Computed values

crystal & symmetry & case & functional & remark & surface energy per unit area [J/m²] \\
\hline
tetragonal VNiGa & I4mm, no. 107 & (1 1 0) surface plane, 7.5 Å film & DFT (LDA) & doubtful: it includes the strain energy of another functional's geometry & 2.32 \\
monoclinic CdSbO$_2$Cl & P2$_1$/m, no. 11 & (0 1 0) surface plane, 8.0 Å film & vdW-DF3-opt1 & doubtful: it includes the strain energy of another functional's geometry & 0.59 \\
KAuCl2 & C2/m & (100) surface, 12.2 Å film & PET-OMat-S (machine-learned potential) & - & 0.06 \\
rhombohedral Sr$_4$HgPb$_2$ & R$\bar{3}$m, no. 166 & (11$\bar{2}$0) surface plane, 8.5 Å film & DFT-r2SCAN & - & 0.59 \\
VIr3 & P63/mmc & (0001) surface, 8.6 Å film & DFT-PBEsol & - & 2.97 \\
tetragonal Sc$_2$MoSi$_2$ & P4/mbm, no. 127 & (1 0 0) surface plane, 6.7 Å film & DFT (LDA) & doubtful: it includes the strain energy of another functional's geometry & 2.51 \\
orthorhombic HfSnS$_3$Se & Imm2, no. 44 & (1 1 0) surface plane, 5.2 Å film & PET-OMAD-S (machine-learned potential) & - & 0.42 \\
Li3AcBi2 & P-3m1 & (11-20) surface, 7.1 Å film & PET-MAD-S 1.6 (machine-learned potential) & - & 0.67 \\
orthorhombic BaAg$_2$Te$_2$ & Pnma, no. 62 & (0 1 0) surface plane, 9.2 Å film & HISS & doubtful: it includes the strain energy of another functional's geometry & 0.41 \\
tetragonal GdCuOSe & P4/nmm, no. 129 & (1 0 0) surface plane, 5.8 Å film & DFT-PBEsol & - & 0.97 \\
cubic RuPdAs & F$\bar{4}$3m, no. 216 & (1 1 0) surface plane, 12.1 Å film & PET-MAD-S 1.6 (machine-learned potential) & - & 1.59 \\
monoclinic InAl$_2$Sb$_3$ & Cc, no. 9 & (0 1 0) surface plane, 13.3 Å film & DFT-HSE06 & - & 0.53 \\
NaCuF3 & Pnma & (100) surface, 11.1 Å film & DFT (LDA) & doubtful: it includes the strain energy of another functional's geometry & 0.46 \\
tetragonal MgHf$_2$Ni$_2$ & P4/mbm, no. 127 & (1 0 0) surface plane, 14.4 Å film & DFT-HSE06 & doubtful: it includes the strain energy of another functional's geometry & 2.01 \\
La6ZnBi2 & P-62m & (10-10) surface, 7.5 Å film & DFT-PBEsol & - & 0.93 \\
rhombohedral Ag$_3$AuSe$_2$ & R32, no. 155 & (10$\bar{1}$0) surface plane, 8.4 Å film & DFT (LDA) & doubtful: it includes the strain energy of another functional's geometry & 0.36 \\
Ti4Ru5Ga & P4/mmm & (110) surface, 4.3 Å film & HSE12s & doubtful: it includes the strain energy of another functional's geometry & 2.85 \\
Co2PtCu2 & Immm & (110) surface, 8.4 Å film & optPBE-vdW & doubtful: it includes the strain energy of another functional's geometry & 1.60 \\
tetragonal Li$_2$BaAs$_2$ & I4/mmm, no. 139 & (1 0 0) surface plane, 13.5 Å film & DFT-HSE06 & - & 0.85 \\
LaRu & P63/mmc & (11-20) surface, 4.9 Å film & DFT-r2SCAN & - & 1.00 \\
monoclinic GaAlAsSb & Cm, no. 8 & (0 1 0) surface plane, 10.6 Å film & PET-MAD-S 1.6 (machine-learned potential) & - & 0.27 \\
CsTiTe2 & C2/c & (001) surface, 5.9 Å film & DFT-HSE06 & - & 0.43 \\
hexagonal Ta$_2$RuAl$_3$ & P6$_3$/mmc, no. 194 & (10$\bar{1}$0) surface plane, 13.3 Å film & DFT-HSE06 & doubtful: it includes the strain energy of another functional's geometry & 1.99 \\
cubic MoCoGa & F$\bar{4}$3m, no. 216 & (1 1 0) surface plane, 9.8 Å film & HISS & doubtful: it includes the strain energy of another functional's geometry & 2.94 \\